First-principles data

formula, space group, theory, result
orthorhombic SnFe2Y6, Immm, r2SCAN, "Sn 5p electron count per atom (filled states) 3.2; tin 5p band centre (filled states only, Fermi level at zero) -2.27 eV"
hexagonal Sc4GeC2As, P-6m2, r2SCAN, average Bader volume of Sc 10.3 Å3; average Bader volume of Ge 28.9 Å3; average Bader volume of C 17.6 Å3; average Bader volume of As 26.5 Å3
Ni3BAs, C2/m, r2SCAN, imaginary part of the interband dielectric function at 3 eV 12; imaginary part of the interband dielectric function at 5 eV 9.2
hexagonal MnSc6P2, P-62m, r2SCAN, Drude plasma frequency 1.77 eV; rms band velocity at the Fermi level 2.24 ×10⁵ m/s; ρλ 39.2 ×10⁻¹⁶ Ω m²; lowest Drude plasma frequency 1.39 eV; largest principal plasma frequency 2.35 eV; ρ × λ (best axis) 21.9 ×10⁻¹⁶ Ω m²
C8H16N2O2, P21/c, r²SCAN+SOC, spin splitting ΔEVB 0.00 meV; linear spin-splitting coefficient for holes 0.00 eV Å; energy separation of the spin-split conduction bands 0.00 meV; spin-splitting strength α in the conduction band 0.00 eV Å
Ge3Si, P-4m2, r2SCAN, pressure derivative of the band gap 42.8 meV/GPa; computed ∂Eg/∂(ln V) -3.34 eV; bulk modulus 78.0 GPa
monoclinic VAlLa2O6, P21/c, r²SCAN+U, energy above the convex hull 9 meV atom⁻¹; mass density 6.50 g/cc
tetragonal ordered Ti2Ga2.5Al0.5, P4/m, r2SCAN, ρλ figure of merit along the worst transport axis 19.7 ×10⁻¹⁶ Ω m²